DFT results

Q: What does r2SCAN+rVV10 give for the (11-28) surface of Ca4Zn2Te3 (space group P-3m1)?
A: The E$_{vac}$ − E$_{F}$ is 3.5 eV.

Task: estimate the r2SCAN result for the cubic Y$_{2}$NiRh (111) surface (space group Fm$\bar{3}$m) (non-spin-polarized).
Answer: E$_{vac}$ − E$_{F}$ 3.0 eV

Task: estimate the r2SCAN result for the trigonal TaNb$_{2}$Mo$_{3}$ (10$\bar{1}$0) surface (space group P$\bar{3}$m1).
Answer: E$_{vac}$ − E$_{F}$ 3.9 eV

Q: What does r2SCAN give for the orthorhombic BiReO$_{4}$ (102) surface (space group Cmcm)?
A: The E$_{vac}$ − E$_{F}$ is 4.7 eV.

Task: estimate the r2SCAN result for the tetragonal Mg$_{2}$ZnGa$_{4}$ (100) surface (space group I4/mmm).
Answer: E$_{vac}$ − E$_{F}$ 3.4 eV

Q: What does r2SCAN give for the orthorhombic Cr$_{3}$Al$_{2}$Ge$_{4}$ (010) surface (space group Fdd2)?
A: The E$_{vac}$ − E$_{F}$ is 4.1 eV.

Task: estimate the r2SCAN result for the orthorhombic Pd$_{4}$H$_{3}$ (100) surface (space group Cmmm).
Answer: E$_{vac}$ − E$_{F}$ 5.1 eV

Q: What does r2SCAN give for the tetragonal ErFeC (001) surface (space group P4$_{2}$/mmc)?
A: The E$_{vac}$ − E$_{F}$ is 2.8 eV.

Q: What does PBEsol give for the (01$\bar{1}$2) face of rhombohedral NbN (niobium nitride) (space group R$\bar{3}$m)?
A: The E$_{vac}$ − E$_{F}$ is 3.5 eV.
As measured, NbN (phase not stated) has a work function of 3.92 eV.

Q: What does r2SCAN give for the (112) surface of TiMoB4 (space group Immm)?
A: The E$_{vac}$ − E$_{F}$ is 4.6 eV.

Q: What does PBEsol give for the monoclinic CaHf$_{3}$S$_{6}$ (001) surface (space group C2/m)?
A: The E$_{vac}$ − E$_{F}$ is 2.2 eV.

Task: estimate the r2SCAN+D4 result for the rhombohedral PtTe (0001) surface (space group R$\bar{3}$m).
Answer: E$_{vac}$ − E$_{F}$ 4.7 eV

Task: estimate the r2SCAN+rVV10 result for the (100) surface of LaMgSb2 (space group Pbcm).
Answer: E$_{vac}$ − E$_{F}$ 4.3 eV

Q: What does r2SCAN give for the (11-24) surface of WMo3N6 (space group P63/mcm)?
A: The E$_{vac}$ − E$_{F}$ is 4.6 eV.

Task: estimate the r2SCAN result for the orthorhombic Co$_{3}$TiO$_{8}$ (010) surface (space group Immm).
Answer: E$_{vac}$ − E$_{F}$ 7.1 eV

Q: What does r2SCAN give for the hexagonal ScMgB$_{4}$ (10$\bar{1}$3) surface (space group P6/mmm)?
A: The E$_{vac}$ − E$_{F}$ is 3.6 eV.

Q: What does PBEsol give for the A15 Ta$_{3}$Sb (310) surface?
A: The E$_{vac}$ − E$_{F}$ is 4.1 eV.

Q: What does r2SCAN give for the orthorhombic LaPtSi$_{2}$ (131) surface (space group Cmcm)?
A: The E$_{vac}$ − E$_{F}$ is 3.8 eV.

Q: What does r2SCAN give for the (102) surface of HfCu (space group P4/nmm)?
A: The E$_{vac}$ − E$_{F}$ is 4.1 eV.

Q: What does r2SCAN give for the trigonal Hf$_{3}$MoAl$_{2}$ (12$\bar{3}$2) surface (space group P$\bar{3}$m1)?
A: The E$_{vac}$ − E$_{F}$ is 3.8 eV.

Task: estimate the r2SCAN result for the rhombohedral RuSi$_{7}$ (41$\bar{5}$0) surface (space group R$\bar{3}$).
Answer: E$_{vac}$ − E$_{F}$ 4.7 eV

Task: estimate the r2SCAN result for the tetragonal LiCuSb (001) surface (space group P4/nmm).
Answer: E$_{vac}$ − E$_{F}$ 4.4 eV

Task: estimate the r2SCAN result for the rhombohedral ZrNb$_{7}$ (01$\bar{1}$2) surface (space group R$\bar{3}$m).
Answer: E$_{vac}$ − E$_{F}$ 4.4 eV

Task: estimate the r2SCAN result for the orthorhombic NdMnB$_{4}$ (121) surface (space group Pbam).
Answer: E$_{vac}$ − E$_{F}$ 3.3 eV